Computed values

When Cd₆S₂Se₃Te (space group No. 6) is calculated with DFT (PBEsol), the ΔE_f is -0.53 eV/atom.
We ran DFT (PBEsol) on Bi₂AgAu₂Ni₃ (space group No. 38) and found that its ΔE_f is 0.19 eV/atom.